We ran r2SCAN+rVV10 on a single Mo adatom on Ge-substituted Al(111) (Ge in 1/4 of the top layer) (remark: this method missed its lab check on metal adatoms; functionals disagree on its spin; the added element's arrangement is assumed; one such structure, met by chance) and found that its adsorption energy from the free atom, once it has entered or rearranged the surface is -5.815 eV.